[LDA] Pca2₁ Hf₀.₅Zr₀.₅O₂ with 3.12% Sr on cation sites, compensated by vacancies on 1.56% of O sites, (001) film at +1% biaxial strain, one quasi-random Zr16Hf15SrO63 cell, single domain, axis 1 the long one and 3 along the polarization as counted from fluorite (remark: not checked against measurements): elastic constant C11 = 359 GPa, elastic constant C22 = 374 GPa, elastic constant C33 = 355 GPa, elastic constant C23 = 121 GPa, elastic constant C13 = 116 GPa, elastic constant C12 = 136 GPa
[HSE06 ΔSCF on r2SCAN+rVV10 geometries] silanol-terminated SiO₂ (α-cristobalite, (101) face) with 4.9 single ≡Si–OH sites per nm², C atom (in C7H19HfN2O; bonded to 3 H and N; 3.9 Å above the adsorbate-free surface's top heavy atom) of the adsorbed product of the step O-Hf(NEtMe)3* + MeOH → O-Hf(NEtMe)2(OMe)* + HNEtMe (earlier: Hf(NEtMe)4 binds at O-H and loses NEtMe as HNEtMe), coverage 0.61 per nm² (remark: not checked against measurements; the product may have lower forms): change in C 1s binding energy from its value for C bonded to 3 H and one N in tetrakis(ethylmethylamido)hafnium(IV) vapour = -0.16 eV
[rev-vdW-DF2] NiCp(NO) adsorbed on Ni/Si-terminated NiSi(111): adsorbate Ni–N bond length = 2.02 Å, adsorbate N–O bond length = 1.47 Å
[r2SCAN+rVV10] glassy Si₂N₂O, reaction Si-N + NH3 → Si-NH2 + H-N of one molecule with one Si-N bond, at one 1.76 Å bond picked for a low transition state, with the attacked Si bonded to 2 O and 2 N, and the leaving N to 3 Si at angles of 116° and 130° to the bond (remark: a learned potential made the glass; rough, as the saddle's unstable mode wasn't resolved): zero-point energy (ZPE) contribution to the transition state energy, referenced to the isolated molecule and the empty glass = 0.13 eV
[LAK on r2SCAN geometries] indium zinc oxide (amorphous, 5 In per 1 Zn), O atom (bonded to 3 In; 3.79 Å from the defect) at an O vacancy holding one H (charge -1; as H on metal; the missing O was bonded to 3 In; nearest metals In at 1.9 Å, In at 2.0 Å, In at 2.4 Å, In at 2.7 Å and Zn at 4.0 Å) (remark: such values missed their lab check; a learned potential made the glass; the structure isn't a minimum in HSE06; it may ionize in a larger cell; metals trap two of the electrons, and in HSE06 such forms are almost never as stable as charge +1): C_Q(¹⁷O) = 7.01 MHz
[r2SCAN+rVV10//rev-vdW-DF2] AlI₂ adsorbed on the (100) facet of RuAl with Al as the terminating layer (remark: the same calculation in rev-vdW-DF2 missed its lab check): ΔE_f (vs. Al(s), HI(g), H₂(g)) = -3.15 eV
[a collision-limit estimate on ωB97M-V//PBE0-D3(BJ) with Lindemann falloff] gas-phase reaction TiF3 → TiF2 + F (remark: not checked against measurements): log10 of the upper limit to the rate constant in s⁻¹ at 300 °C in 100 Pa of N₂ = -41.1
[GGA-PBEsol] β-Si3N4(0001) with 6.0 NH2 and 6.0 NH per nm², band of the N-H stretch of hydrogen-bonded NH bonded to two Si (the higher in wavenumber of 2 such; one mode per cell) at the reacting site after the step N-H* + SiMe3Cl → N-SiMe2Cl* + CH4, 1.5 nm² cell (remark: not checked against measurements; the product may have lower forms; rough, from few k-points): in-plane IR intensity per cell (x + y) = 400 km/mol
[GGA-PBEsol] B-doped wurtzite Al₀.₆₇Sc₀.₃₃N with B on 16.7% of cation sites, stress-free, one quasi-random Al24Sc16B8N48 cell, uniform polarization reversal through the layered hexagonal structure (remark: not checked against measurements): energy barrier for polarization reversal = 156.9 meV per formula unit, ΔE between final and initial polarization states, E_final − E_initial, with dopants kept on their original sites = 32.4 meV per formula unit
[GGA-PBEsol] 3-atom Sn cluster on the bare (001) surface of tetragonal, β-Mo₂N-type W₂N, lowest form found, unreacted with the surface (remark: the same calculation in r2SCAN+rVV10 missed its lab check; the program warned about an electronic state; the surface is metastable, as it has a lower form): per-atom atomization energy of the supported cluster, to free atoms and the bare surface = 4.65 eV
[r2SCAN+rVV10] polar orthorhombic (Pca21) HfO₂ with Ta on 12.5% of the cation sites and N on 6.25% of the anion sites, stress-free, one quasi-random Hf28Ta4O60N4 cell: Bader charge of Ta (average) = 2.93 e, Bader charge of Hf (average) = 2.72 e, Bader charge of O (average) = -1.35 e, Bader charge of N (average) = -1.64 e
[scalar-relativistic Hartree-Fock] Li + Ar system (two neutral atoms in free space), lowest electronic state found, relative to the separate atoms (remark: not checked against measurements): energy relative to the separated atoms at R = 0.6 Å = 112.3 eV, energy relative to the separated atoms at R = 0.7 Å = 75.30 eV, energy relative to the separated atoms at R = 0.8 Å = 53.36 eV, energy relative to the separated atoms at R = 0.9 Å = 38.20 eV, energy relative to the separated atoms at R = 1 Å = 26.90 eV, energy relative to the separated atoms at R = 1.1 Å = 18.57 eV
[r2SCAN+rVV10] atomic F adsorbed on θ-TaN(0001), with a full layer of NH in the places of the next N, coverage 1.12 per nm², reacted: HF (with H from the surface, unbound) (remark: not checked against measurements; an idealized termination; other products may be lower): reactive chemisorption energy, gas-phase reference (negative = exothermic) = -3.56 eV
[scalar-relativistic r2SCAN] an isolated pair of neutral Ar and I atoms, lowest electronic state found: HOMO eigenvalue at an interatomic distance of 3.25 Å = -6.88 eV, HOMO eigenvalue at an interatomic distance of 3.5 Å = -6.93 eV
[RPBE//r2SCAN+rVV10] bare α-Al2O3(0001), etch step *AlF + HF(g) → *AlF-F + H (on 1 O) (HF splitting its H-F bond; once the site has reacted with 1 HF), 1.37 nm² cell (remark: not checked against measurements): adsorption energy before reaction (negative if bound) = -0.38 eV, reaction energy relative to the separated reactants = 0.04 eV, energy of reaction ΔE_r for the same dissociation to the most energetically favorable product found (referenced to separated reactants, bonding not necessarily as written) = -0.29 eV
[RPBE] Mo (No. 229), in shear on (110) along [1-11], other stresses relaxed: τ_true at shear strain γ = 19% = 15.0 GPa, τ_true at shear strain γ = 21% = 14.8 GPa, τ_true at shear strain γ = 24.5% = 13.5 GPa